Computed values

Compound  Space group  Case  Theory  Remark  Result
ZnRuBaP  P4/nmm  -  BEEF-vdW  -  density of states within about 0.2 eV of the Fermi energy 0.459 states/eV per atom
WSi2C3  Imm2  (010) slab, 9.6 Å film  DFT-PBEsol  -  vacuum work function 5.32 eV
Ga8Cd2P8SeS  Pm  -  DFT (LDA)  doubtful: it includes the strain energy of another functional's geometry  E_form -0.41 eV/atom
In3Ag7  P-1  neutral Ag vacancy (V(Ag)) (site 4 of 4), 30-atom cell, In-rich  DFT-HSE06  doubtful: it includes the strain energy of another functional's geometry  formation energy 0.45 eV